Task: estimate the r²SCAN result for La2TiAu4O2 [P21/m].
Answer: net spin moment 0.00 μB/atom

Q: What does LDA give for tetragonal V2NiIn5 [P4/mbm]?
A: The shear modulus G is 61 GPa and the elastic modulus (E) is 154 GPa.

Task: estimate the r²SCAN result for tetragonal La2CuGaAl6 [P4mm].
Answer: computed band gap 0.00 eV

Task: estimate the r²SCAN result for orthorhombic Sr3MnO4 [Pmmm].
Answer: K_0 105 GPa